According to BEEF-vdW, monoclinic Pt$_{8}$AgAu (No. 10) has a near-Fermi-level density of states (DOS, window half-width ≈ 0.2 eV) of 1.516 states/eV per atom.